transition-state theory on HSE06-D3(BJ)//r²SCAN+rVV10 predicts that the reaction O-H* + HfCl4 → O-HfCl3* + HCl at a full inhibitor layer of 1-hexyne (bound by BuCCH + OH* → C6H9* + H2O; 5.0 per nm²), less one molecule per cell, on amorphous HfO2 surface bearing 6.7 OH groups per nm² (1.19 nm² supercell, gas pressure 10 Pa) (remark: not checked against measurements; from a constrained structure, not a true saddle; one patch of a glass that a learned potential made; the separated products may be too high; the true top may be higher; with estimated vibrations) has a log10 of the net rate per site in s⁻¹ at 150 °C, for this reaction in the absence of competing ones of 4.1, a log10 of the net rate per site in s⁻¹ at 250 °C, for this reaction in the absence of competing ones of 3.6 and a log10 of the net rate per site in s⁻¹ at 350 °C, for this reaction in the absence of competing ones of 2.9.